formula	space group	functional	remark	enthalpy of formation [eV atom⁻¹]
Al7P2As2Sb3	R3m	HSE06	-	-0.4
Ba2LuAsO6	Fm-3m	LDA	-	-2.9
ordered Rb0.5K0.5AsF4	C2	GGA-PBEsol	-	-2.4
intermetallic LaTi2PdIr	I4mm	r²SCAN	-	-0.7
cubic CaHfF6	-	LDA	doubtful: it includes the strain energy of another functional's geometry	-4.1
ZrV2B2 (zirconium vanadium boride)	I4/mmm	GGA-PBEsol	-	-0.7
Sc2RuP (scandium ruthenium phosphide)	Amm2	GGA-PBEsol	-	-1.0
m-LaNbO4	-	GGA-PBEsol	-	-3.2
CaFeRuGe2	I-4m2	GGA-PBEsol	-	-0.4
YZrPt4Al2	P-6m2	r²SCAN	-	-1.2
NaAsTi2O6	C2/m	MACE-MPA-0 (machine-learned potential)	-	-2.4
ZrHgS2 (zirconium mercury sulfide)	R-3m	LAK	doubtful: it includes the strain energy of another functional's geometry	-1.4
ordered Cs0.25Rb0.25Li0.5Br	Amm2	PET-OMat-S (machine-learned potential)	-	-1.8
intermetallic FeCu2Ga4	I4/mmm	PET-OMat-S (machine-learned potential)	-	-0.1
Cd3Al2Se6	R3	r²SCAN	-	-0.9
La3ZnIn2	P4/mmm	optB88-vdW	-	-0.5